Simulation summary

* La_Si near the a-La2O3/a-SiO2 interface, site in the amorphous SiO2 film, 6.1 Å off interface 1, CN = 4 (O): HSE06 (remark: one site in one model; shallow levels aren't counted) stable charge state q for any EF in the a-La2O3 gap -1 e